{"compound": "near-interfacial V_O in an amorphous Al2O3/InGaZnO4 bilayer, both layers amorphous", "system": "d = 5.1 Å from interface 1 into a-InGaZnO4, first shell 2 Ga / 2 Zn", "method": "DFT (r2SCAN)", "remark": "one site in one model; one charge is only metastable; the glass itself may hold the carrier; includes a wider rearrangement of the stack; not converged with the cell's size; a lower structure may be missing; the same calculation in HSE06 missed its lab check", "defect level (+2/0) above E_V of a-InGaZnO4 [eV]": 2.35}
{"compound": "near-interface oxygen vacancy in a-SiO2/a-InGaZnO4, structural model 2", "system": "d = 3.0 Å from interface 2 into a-SiO2, local coordination 2 × Si", "method": "HISS", "remark": "one site in one model; a nearby site is lower; a lower state of another sort isn't counted; the same calculation in HSE06 missed its lab check", "defect level (+2/0) above E_V of a-InGaZnO4 [eV]": 3.29}